Calculated properties

formula; case; method; remark; E_seg of Ga from mid-film, negative = favorable [eV per Ga]
M-phase (P21/c) Hf0.5Zr0.5O2 (-111) film with 6 layers of metal ions and vacuum on both sides; Hf and Zr in alternate planes, bare, doped with 2 Ga for Hf and 1 O vacancy per 44 Å² cell, dopants in the outermost cation layer; r2SCAN on r2SCAN+rVV10 geometries; the same calculation in r2SCAN+rVV10 missed its lab check; -0.784